DFT results

Compound, Case, Theory, Remark, Result
a-InGaZnO4, "O atom (bonded to 1 In, 1 Ga and 1 Zn; 1.76 Å from the defect) at interstitial H (charge +1; as a hydroxyl; nearest metals Ga at 2.5 Å, Zn at 2.5 Å, Zn at 2.5 Å, Zn at 2.6 Å and Ga at 3.0 Å)", r2SCAN meta-GGA, such values missed their lab check; a learned potential made the glass, electric quadrupole coupling constant C_Q of the O-17 nucleus -3.22 MHz; electric field gradient asymmetry parameter 0.83
a-GaZnO (Ga:Zn = 1:1), "O atom (bonded to 2 Ga and 1 Zn at 1.81 to 1.98 Å), defect-free, quenched sample 1", HSE06 on r2SCAN geometries, such values missed their lab check; a learned potential made the glass, electric quadrupole coupling constant C_Q of the O-17 nucleus 4.99 MHz
"amorphous multicomponent oxide with In, Ga and Zn cations in a mole ratio of 1:3:6", "O atom (bonded to 3 Zn at 1.85 to 1.94 Å), defect-free, quenched sample 3", HSE06 on r2SCAN geometries, such values missed their lab check; a learned potential made the glass, electric quadrupole coupling constant C_Q of the O-17 nucleus 4.90 MHz
a-InGaO (In:Ga = 3:1), "O atom (bonded to 3 In; 2.88 Å from the defect) at an O vacancy (charge 0; the missing O was bonded to 3 In; nearest metals In at 1.7 Å, In at 2.0 Å, In at 2.1 Å, In at 3.7 Å and In at 3.7 Å)", r2SCAN meta-GGA, such values missed their lab check; a learned potential made the glass; the structure isn't a minimum in HSE06; it may ionize in a larger cell, electric quadrupole coupling constant C_Q of the O-17 nucleus 6.18 MHz; electric field gradient asymmetry parameter 0.14